{"formula": "layered hexagonal (held flat) AlN with Mg on 8.33% of the cation sites and Hf on 8.33% of the cation sites", "case": "clamped to the wurtzite phase's (0001) plane at +2% biaxial strain, one quasi-random Al40Mg4Hf4N48 cell", "xc": "r2SCAN+rVV10", "effective coordination of Al atoms": 3.9, "mean bond length of aluminum atoms [Å]": 1.885, "effective coordination of Mg atoms": 4.5, "mean bond length of magnesium atoms [Å]": 2.030, "effective coordination of Hf atoms": 4.5, "mean bond length of hafnium atoms [Å]": 2.038}
{"formula": "Al0.67Sc0.33N in the NaCl (B1) structure containing 4.17% zinc and 4.17% hafnium on the metal sites", "case": "stress-free, one quasi-random Al28Sc16Hf2Zn2N48 cell", "xc": "r2SCAN+rVV10", "effective coordination of Al atoms": 5.8, "mean bond length of aluminum atoms [Å]": 2.078, "effective coordination of Sc atoms": 5.9, "mean bond length of scandium atoms [Å]": 2.170, "effective coordination of Zn atoms": 5.7, "mean bond length of zinc atoms [Å]": 2.189}
{"formula": "layered hexagonal (held flat) AlN with Mg on 16.7% of the cation sites and Hf on 16.7% of the cation sites", "case": "clamped to the wurtzite phase's (0001) plane at +2% biaxial strain, one quasi-random Al32Mg8Hf8N48 cell", "xc": "r2SCAN+rVV10", "effective coordination of Al atoms": 3.9, "mean bond length of aluminum atoms [Å]": 1.899, "effective coordination of Mg atoms": 4.4, "mean bond length of magnesium atoms [Å]": 2.044, "effective coordination of Hf atoms": 4.5, "mean bond length of hafnium atoms [Å]": 2.053}
{"formula": "polar orthorhombic (Pca21) Hf0.5Zr0.5O2 with Al on 12.5% of the cation sites and compensating vacancies on 3.12% of the O sites", "case": "clamped to the polar phase's (001) plane at -2% biaxial strain, in its own lowest orientation, one quasi-random Hf14Zr14Al4O62 cell", "xc": "r2SCAN+rVV10", "effective coordination of Al atoms": 4.9, "mean bond length of aluminum atoms [Å]": 1.892, "effective coordination of Hf atoms": 6.5, "mean bond length of hafnium atoms [Å]": 2.119, "effective coordination of Zr atoms": 6.3, "mean bond length of zirconium atoms [Å]": 2.128}
{"formula": "layered hexagonal AlN alloyed with Mg and Zr (16.7% and 16.7% of the cation sublattice, respectively), flat layers imposed", "case": "clamped to the wurtzite phase's (0001) plane at +3% biaxial strain, one quasi-random Al32Mg8Zr8N48 cell", "xc": "r2SCAN+rVV10", "effective coordination of Al atoms": 4.1, "mean bond length of aluminum atoms [Å]": 1.922, "effective coordination of Mg atoms": 4.5, "mean bond length of magnesium atoms [Å]": 2.067, "effective coordination of Zr atoms": 4.6, "mean bond length of zirconium atoms [Å]": 2.080}
{"formula": "polar orthorhombic (Pca21) Hf0.5Zr0.5O2 with Al on 9.38% of the cation sites and V on 9.38% of the cation sites", "case": "stress-free, one quasi-random Hf13Zr13Al3V3O64 cell", "xc": "r2SCAN+rVV10", "effective coordination of Al atoms": 4.9, "mean bond length of aluminum atoms [Å]": 1.909, "effective coordination of Hf atoms": 6.2, "mean bond length of hafnium atoms [Å]": 2.106, "effective coordination of Zr atoms": 6.4, "mean bond length of zirconium atoms [Å]": 2.125}
{"formula": "zinc blende Al0.67Sc0.33N with Hf on 2.08% of the cation sites and C on 2.08% of the anion sites", "case": "stress-free, one quasi-random Al31Sc16HfCN47 cell", "xc": "r2SCAN+rVV10", "effective coordination of Al atoms": 4.0, "mean bond length of aluminum atoms [Å]": 1.915, "effective coordination of Sc atoms": 4.0, "mean bond length of scandium atoms [Å]": 2.075, "effective coordination of Hf atoms": 4.0, "mean bond length of hafnium atoms [Å]": 2.052}
{"formula": "AlN in the NaCl (B1) structure containing 4.17% boron and 4.17% lutetium on the metal sites", "case": "stress-free, one quasi-random Al44B2Lu2N48 cell", "xc": "r2SCAN+rVV10", "effective coordination of Al atoms": 5.8, "mean bond length of aluminum atoms [Å]": 2.023, "effective coordination of Lu atoms": 6.0, "mean bond length of lutetium atoms [Å]": 2.186, "effective coordination of B atoms": 3.0, "mean bond length of boron atoms [Å]": 1.492}
{"formula": "sphalerite-type AlN with Be and Zr occupying 4.17% and 4.17% of the cation sublattice, respectively", "case": "stress-free, one quasi-random Al44Be2Zr2N48 cell", "xc": "r2SCAN+rVV10", "effective coordination of Al atoms": 4.0, "mean bond length of aluminum atoms [Å]": 1.892, "effective coordination of Zr atoms": 4.0, "mean bond length of zirconium atoms [Å]": 2.042, "effective coordination of Be atoms": 3.9, "mean bond length of beryllium atoms [Å]": 1.836}
{"formula": "aluminum- and vanadium-doped TiO2 anatase (1 Al and 1 V in place of titanium in 16 formula units)", "case": "lowest arrangement found, stress-free, space group Pm", "xc": "r2SCAN+rVV10", "remark": "not checked against measurements", "Al-site ECoN": 5.9, "maximum displacement d_max of Al from its ideal site [Å]": 0.04, "avg. bond distance for V [Å]": 1.853, "minimum V bond distance d_min [Å]": 1.738, "V-site ECoN": 5.6, "maximum displacement d_max of V from its ideal site [Å]": 0.15}
{"formula": "(Hf, C)-codoped zb-Al0.67Sc0.33N (Hf on 8.33% of cation sites, C on 8.33% of anion sites)", "case": "stress-free, one quasi-random Al28Sc16Hf4C4N44 cell", "xc": "r2SCAN+rVV10", "effective coordination of Al atoms": 4.0, "mean bond length of aluminum atoms [Å]": 1.927, "effective coordination of Sc atoms": 4.0, "mean bond length of scandium atoms [Å]": 2.085, "effective coordination of Hf atoms": 4.0, "mean bond length of hafnium atoms [Å]": 2.070}